[HSE06-D3(BJ)//r2SCAN+rVV10 with a CCSD(T) cluster correction] α-cristobalite SiO2(101) surface with 4.9 single silanols/nm², etch step (*NH)SiF2(CH3) + HF(g) + NH3(g) → *NH2 + NH3(g) + SiF3(CH3)(g) (HF breaking the last Si-N back bond, with NH3 as the proton's relay), in-plane cell area of 1.63 nm² (remark: r2SCAN+rVV10 missed its lab check on barriers; a better way to the gas may need less; a lower path may exist; a proton is already shared or passed in the adsorbed state): overall barrier (largest rise from any state to a later one, desorption included) = 1.07 eV